| crystal | space group | functional | result |
|---|---|---|---|
| GaSn4Sb5 | R3m | r2SCAN+SOC | spin-orbit-induced spin splitting in the valence band 62 meV; spin-splitting energy ΔE (CB) 0.00 meV; linear spin-splitting coefficient of the conduction band 0.17 eV Å |
| SrLa2SnO6 | R3 | r2SCAN+SOC | spin-orbit-induced spin splitting in the valence band 5 meV; linear-in-k valence-band spin-splitting parameter 0.09 eV Å; spin-splitting energy ΔE (CB) 0.00 meV |
| LiPtIO6 | P-31c | r2SCAN+SOC | spin-orbit-induced spin splitting in the valence band 0.00 meV; linear-in-k valence-band spin-splitting parameter 0.00 eV Å; spin-splitting energy ΔE (CB) 0.00 meV; linear spin-splitting coefficient of the conduction band 0.00 eV Å |
| Cs4NaCuO2Se | P4/mmm | r2SCAN+SOC | spin-orbit-induced spin splitting in the valence band 0.00 meV; linear-in-k valence-band spin-splitting parameter 0.00 eV Å; spin-splitting energy ΔE (CB) 0.00 meV; linear spin-splitting coefficient of the conduction band 0.00 eV Å |
| Sn2(PO4)Cl | Ama2 | r2SCAN+SOC | spin-orbit-induced spin splitting in the valence band 0.00 meV; linear-in-k valence-band spin-splitting parameter 0.06 eV Å; spin-splitting energy ΔE (CB) 3 meV; linear spin-splitting coefficient of the conduction band 0.16 eV Å |
| Ba4BiTe2Br | I4/mmm | r2SCAN+SOC | spin-orbit-induced spin splitting in the valence band 0.00 meV; linear-in-k valence-band spin-splitting parameter 0.00 eV Å; spin-splitting energy ΔE (CB) 0.00 meV; linear spin-splitting coefficient of the conduction band 0.00 eV Å |
| SrNi2S4 | P21/m | r2SCAN+SOC | spin-orbit-induced spin splitting in the valence band 0.00 meV; linear-in-k valence-band spin-splitting parameter 0.00 eV Å; spin-splitting energy ΔE (CB) 0.00 meV; linear spin-splitting coefficient of the conduction band 0.00 eV Å |
| C18H13BrS | P-1 | r2SCAN+SOC | spin-orbit-induced spin splitting in the valence band 0.00 meV; linear-in-k valence-band spin-splitting parameter 0.00 eV Å; spin-splitting energy ΔE (CB) 0.00 meV; linear spin-splitting coefficient of the conduction band 0.00 eV Å |
| K3Na2TlBr6 | C2/m | r2SCAN+SOC | spin-orbit-induced spin splitting in the valence band 0.00 meV; linear-in-k valence-band spin-splitting parameter 0.00 eV Å; spin-splitting energy ΔE (CB) 0.00 meV; linear spin-splitting coefficient of the conduction band 0.00 eV Å |
| C14H15NO3 | P21 | r2SCAN+SOC | spin-orbit-induced spin splitting in the valence band 0.00 meV; spin-splitting energy ΔE (CB) 0.00 meV |
| Rb4Cd3Cl10 | I4/mmm | r2SCAN+SOC | spin-orbit-induced spin splitting in the valence band 0.00 meV; linear-in-k valence-band spin-splitting parameter 0.00 eV Å; spin-splitting energy ΔE (CB) 0.00 meV; linear spin-splitting coefficient of the conduction band 0.00 eV Å |
| C16H12N2O5 | P-1 | r2SCAN+SOC | spin-orbit-induced spin splitting in the valence band 0.00 meV; linear-in-k valence-band spin-splitting parameter 0.00 eV Å; spin-splitting energy ΔE (CB) 0.00 meV; linear spin-splitting coefficient of the conduction band 0.00 eV Å |
| C9H16B9NO | P-1 | r2SCAN+SOC | spin-orbit-induced spin splitting in the valence band 0.00 meV; linear-in-k valence-band spin-splitting parameter 0.00 eV Å; spin-splitting energy ΔE (CB) 0.00 meV; linear spin-splitting coefficient of the conduction band 0.00 eV Å |
| Bi2ZnO5 | Pbca | r2SCAN+SOC | spin-orbit-induced spin splitting in the valence band 0.00 meV; linear-in-k valence-band spin-splitting parameter 0.00 eV Å; spin-splitting energy ΔE (CB) 0.00 meV; linear spin-splitting coefficient of the conduction band 0.00 eV Å |
| Cs2SnGeI6 | Fm-3m | r2SCAN+SOC | spin-orbit-induced spin splitting in the valence band 0.00 meV; linear-in-k valence-band spin-splitting parameter 0.00 eV Å; conduction-band split-off energy 0.34 eV; spin-splitting energy ΔE (CB) 0.00 meV; linear spin-splitting coefficient of the conduction band 0.00 eV Å |
| Fr3Hg2Cl2F5 | I4/mmm | r2SCAN+SOC | spin-orbit-induced spin splitting in the valence band 0.00 meV; linear-in-k valence-band spin-splitting parameter 0.00 eV Å; spin-splitting energy ΔE (CB) 0.00 meV; linear spin-splitting coefficient of the conduction band 0.00 eV Å |